FeGaV6 in Pm-3 | r2SCAN | mean Bader basin volume (V) 11.8 Å³ | mean Bader basin volume (Fe) 16.2 Å³ | mean Bader basin volume (Ga) 16.9 Å³
Ba2Ni2Si in R-3m | r2SCAN+rVV10 | mean Bader basin volume (Ba) 38.8 Å³ | mean Bader basin volume (Ni) 16.0 Å³ | mean Bader basin volume (Si) 18.2 Å³
AuRhZn2 in I4/mmm | r2SCAN | mean Bader basin volume (Rh) 16.8 Å³ | mean Bader basin volume (Au) 18.7 Å³ | mean Bader basin volume (Zn) 10.8 Å³
CdINiO6 in P-31c | r2SCAN | mean Bader basin volume (Cd) 14.4 Å³ | mean Bader basin volume (Ni) 7.4 Å³ | mean Bader basin volume (I) 8.6 Å³ | mean Bader basin volume (O) 12.7 Å³
AuGa2Ti in Cmcm | r2SCAN | mean Bader basin volume (Ti) 11.2 Å³ | mean Bader basin volume (Au) 21.9 Å³ | mean Bader basin volume (Ga) 16.1 Å³
BaO15V10 in Cmce | r2SCAN+U | mean Bader basin volume (Ba) 23.1 Å³ | mean Bader basin volume (V) 8.0 Å³ | mean Bader basin volume (O) 11.8 Å³
Sr3PtZn2 in Pnma | r2SCAN | mean Bader basin volume (Sr) 24.1 Å³ | mean Bader basin volume (Pt) 35.4 Å³ | mean Bader basin volume (Zn) 37.9 Å³
KLaMo2O8 in P-3m1 | r2SCAN | mean Bader basin volume (K) 20.6 Å³ | mean Bader basin volume (La) 19.9 Å³ | mean Bader basin volume (Mo) 11.4 Å³ | mean Bader basin volume (O) 20.2 Å³
DyKO12P4 in C2/c | r2SCAN | mean Bader basin volume (K) 20.6 Å³ | mean Bader basin volume (Dy) 12.9 Å³ | mean Bader basin volume (P) 2.8 Å³ | mean Bader basin volume (O) 15.7 Å³
AgF11Te2 in Ima2 | r2SCAN | mean Bader basin volume (Ag) 21.9 Å³ | mean Bader basin volume (Te) 12.0 Å³ | mean Bader basin volume (F) 16.0 Å³
AlFe2Y2 in P4/mbm | r2SCAN | mean Bader basin volume (Y) 16.5 Å³ | mean Bader basin volume (Fe) 22.0 Å³ | mean Bader basin volume (Al) 23.7 Å³
TiSb2 in I4/mcm | r2SCAN | mean Bader basin volume (Ti) 11.8 Å³ | mean Bader basin volume (Sb) 26.6 Å³
CFKMnO3 in P-6c2 | r2SCAN+U | mean Bader basin volume (K) 18.7 Å³ | mean Bader basin volume (Mn) 10.9 Å³ | mean Bader basin volume (C) 3.5 Å³ | mean Bader basin volume (O) 15.1 Å³ | mean Bader basin volume (F) 16.3 Å³
Ge2La6SnTe3 in C2/m | r2SCAN+rVV10 | mean Bader basin volume (La) 24.6 Å³ | mean Bader basin volume (Sn) 43.5 Å³ | mean Bader basin volume (Ge) 38.6 Å³ | mean Bader basin volume (Te) 44.0 Å³
CuInSSe2Zr in Cmcm | r2SCAN | mean Bader basin volume (Cu) 12.9 Å³ | mean Bader basin volume (In) 25.8 Å³ | mean Bader basin volume (Zr) 13.2 Å³ | mean Bader basin volume (Se) 29.6 Å³ | mean Bader basin volume (S) 23.2 Å³
ferroelectric colemanite (CaB3O4(OH)3·H2O) | r2SCAN | mean Bader basin volume (Ca) 12.0 Å³ | mean Bader basin volume (H) 1.7 Å³ | mean Bader basin volume (B) 1.3 Å³ | mean Bader basin volume (O) 14.3 Å³